Computed values

With r2SCAN meta-GGA, we obtain for the Si adatom on Si/Ti-terminated C49 TiSi2(001) (ideal cut) (remark: not checked against measurements; this ideal face wouldn't be stable in equilibrium) a Vineyard hopping prefactor ν across [100] of 88 THz and an imaginary frequency at the top of the migration barrier across [100], given as a positive number of 2.5 THz.